With rev-vdW-DF2//r²SCAN+rVV10, we obtain for SiMe3(NHSiMe3) adsorbed on bare InP(110) (adsorbed without dissociation, 0.68/nm²) (remark: the same calculation in r2SCAN+rVV10 missed its lab check) an adsorption energy, negative when adsorption is favourable of -0.80 eV.

With scalar-relativistic LDA, we obtain for an isolated neutral B–Ba atom pair (lowest-energy state found, zero impact parameter, as a function of c.m. collision energy) (remark: not checked against measurements) an internuclear separation at closest approach for E = 1000 eV of 0.4144 Å and an internuclear separation at closest approach for E = 3000 eV of 0.2603 Å.

Calculations on a Ga atom (bonded to 3 C, and to O of the surface) of intact adsorbed GaMe3 on amorphous Al2O3 with 7.2 F per nm² (coverage 0.90 per nm²) with HSE06 ΔSCF on r²SCAN+rVV10 geometries (remark: not checked against measurements; one small patch, and a learned potential made the glass; the surface is metastable, as it has a lower form; at best metastable, as a reacted form is lower; a bond of the surface opens) yield a Ga 2p3/2 binding energy minus that of Ga bonded to 3 C in gaseous trimethylgallium of 0.96 eV.

With r2SCAN, we obtain for cobalt substituting for gallium (CoGa) in monoclinic gallia (most favourable atomic arrangement for each defect charge) (remark: the supercell may bias an open shell's anisotropy; not checked against measurements) a minimum eigenvalue of the elastic dipole tensor P(q = +1), electron chemical potential at the VBM (positive for a defect that expands the host) of -6.1 eV, an intermediate principal component of the defect elastic dipole in charge state +1, Fermi energy at the valence-band maximum, positive for a defect that expands the host of -5.0 eV and a largest elastic dipole eigenvalue at charge +1, Fermi energy at the valence-band maximum (positive if the lattice expands) of -4.7 eV.

Calculations on a stack of α-In2Se3-type Ga2Se3 (fourfold side up), α-In2Se3-type Ga2Se3 (fourfold side up) and α-In2Se3-type Ga2Se3 (fourfold side down) (bottom to top) in AcBbA BaCcB CaAbC stacking (site letters run upward through the stack, cations lowercase and anions uppercase) with rev-vdW-DF2 (remark: not checked against measurements; rough, as the gap is nearly or fully closed) yield an Ev vs. top-surface vacuum level of -5.509 eV and a CB edge position vs. top vacuum level of -5.535 eV.

Calculations on the gas-phase dissociative ionization e⁻ + NiPr → CH3CHN + CH3⁺ + 2 e⁻ (parent molecule: isopropylnitrene) with B2GP-PLYP-D3(BJ)//ωB97X-D3(BJ) (remark: not checked against measurements) yield a reaction threshold energy from thermochemistry at 0 K of 10.58 eV.

With r²SCAN with HSE06 band edges + a polaron self-interaction correction, we obtain for Al on Sc's site in cubic Sc2O3 (space group Ia-3) (on the 8a site with 6 O neighbours at a mean 2.12 Å, in the growth that favours it most, with chemical potentials relative to the elements of -6.63 eV for Al and -8.01 eV for Sc) (remark: not checked against measurements) an E_form at the VBM (q = +1) of -0.03 eV.

With HSE06 ΔSCF on r²SCAN+rVV10 geometries, we obtain for a C atom (in C5H8O2; bonded to 3 H and C; one of 2 alike) of reacted acetylacetone (enol) (inserted into a surface Si-Si bond) on Si(100)-(2×1), with one NH2 and one H on each dimer, and every NH2 on the same side of the row (coverage 0.85 per nm²) (remark: other products may be lower) an EB(C 1s) (adsorbate-free surface E_vac = 0, calibrated to one experimental line) of 289.43 eV.

Calculations on the reaction Hf(NMe2)4 → C8H23HfN4* + H* (by C-H scission; Hf(NMe2)4 = tetrakis(dimethylamido)hafnium) at a full inhibitor layer of HCOOH (bound by HCOOH → CHO2* + ½ H2; 7.6 per nm²), less one molecule per cell, on clean Ru(0001) surface (1.57 nm² periodic slab model) with r²SCAN+rVV10 (remark: the inhibitors move aside, over an unknown barrier) yield a C–H distance between the reacting atoms in the transition state of 1.57 Å, a H–Ru distance between the reacting atoms in the transition state of 1.78 Å and a C–Ru distance between the reacting atoms in the transition state of 4.13 Å.

Calculations on an adlayer of RuCp on Ru/Si-terminated CsCl-type RuSi(110) (periodic surface cell of 0.97 square nanometres) with optB88-vdW//rev-vdW-DF2 (remark: not checked against measurements) yield an integral formation energy per adsorbate at 1.0 nm⁻², Ru(s)/CH4(g)/H2(g) references of 5.32 eV, an integral formation energy per adsorbate at 3.1 nm⁻², Ru(s)/CH4(g)/H2(g) references of 5.29 eV and an integral formation energy per adsorbate at 4.1 nm⁻², Ru(s)/CH4(g)/H2(g) references of 5.57 eV.

Calculations on the reaction cyclo[CH2CH2CH2CH2CH2CH]* → cyclo[CH2CH2CH2CH2CHCH]* + H* on Mo(321) with rev-vdW-DF2 (remark: not checked against measurements) yield an energy change of the surface reaction, each species adsorbed on its own of -0.57 eV.

With HSE06 on r²SCAN geometries, we obtain for an O atom (bonded to 1 In and 3 Zn; 2.95 Å from the defect) at an O vacancy (charge +2; the missing O was bonded to 2 In and 2 Zn; nearest metals Zn at 2.1 Å, In at 2.1 Å, In at 2.5 Å, Zn at 2.7 Å and Zn at 3.3 Å) in amorphous multicomponent oxide with In, Ga and Zn cations in a mole ratio of 1:1:2 (remark: such values missed their lab check; a learned potential made the glass) a ¹⁷O quadrupole coupling constant (C_Q) of -3.65 MHz.

With HSE06 (partly with r²SCAN force constants) + T-matrix and Boltzmann transport, we obtain for molybdenum substituting for tin (MoSn) in rutile stannic oxide (space group No. 136) (defects of charge +2 at 1 × 10²⁰ cm⁻³, no scattering by free electrons or holes) (remark: the same calculation in r2SCAN missed its lab check on dopants that give free carriers; the defect's scattering is probably a little low; the change in the bonds probably reaches beyond the atoms calculated) a mean phonon scattering rate at 1.5 THz due solely to defect-induced IFC changes of 13 ns⁻¹, a mean phonon scattering rate at 2 THz due solely to defect-induced IFC changes of 22 ns⁻¹, a mean phonon scattering rate at 3 THz due solely to defect-induced IFC changes of 93 ns⁻¹, a mean phonon scattering rate at 4 THz due solely to defect-induced IFC changes of 78 ns⁻¹, a mean phonon scattering rate at 6 THz due solely to defect-induced IFC changes of 67 ns⁻¹ and a mean phonon scattering rate at 8 THz due solely to defect-induced IFC changes of 120 ns⁻¹.

With HSE06 ΔSCF on r²SCAN geometries, we obtain for a Ga atom (with a share of the trapped electrons; neighbours O at 1.90, 1.98, 2.03 and 2.18 Å; nearest metal Ga at 2.53 Å; 1.55 Å from the defect) at an O vacancy holding one H (charge -1; as H on metal; the missing O was bonded to 3 Ga; nearest metals Ga at 1.4 Å, Ga at 1.6 Å, Ga at 2.2 Å, Ga at 3.4 Å and Zn at 3.4 Å) in amorphous Ga-Zn oxide (Ga:Zn = 2:1) (remark: not checked against measurements; a learned potential made the glass; metals trap two of the electrons, and in HSE06 such forms are almost never as stable as charge +1; without the cell's charged background, about 0.2 eV higher per unit of positive charge) a Ga 2p chemical shift in binding energy, referenced to the average of all Ga sites in the defect-free film of -0.46 eV.

Calculations on the reaction Si-C + H2O → Si-OH + H-C of one molecule with one Si-C bond in amorphous Si36N22C28H54 (SiCN:H, [H] = 39 at.%) (at one 1.85 Å bond picked as typical, with the attacked Si bonded to 1 H, 1 N and 2 C, and the leaving C to 1 H and 3 Si at angles of 106°, 110° and 116° to the bond, in the product) with r²SCAN+rVV10 (remark: the glass is a bond-switching model) yield a q_Bader(attacked Si) of 2.90 e, a q_Bader(leaving C) of -1.38 e, a Bader effective charge of the O atom originating from the molecule of -1.47 e and a Bader charge on the transferred H atom of -0.08 e.

With scalar-relativistic Hartree-Fock, we obtain for an isolated neutral Si–Sn atom pair (lowest state found, E(AB) − E(A) − E(B)) (remark: not checked against measurements; the basis may hold a barely bound electron too tightly) an interatomic potential energy U(r) at r = 0.45 Å of 1779.0 eV.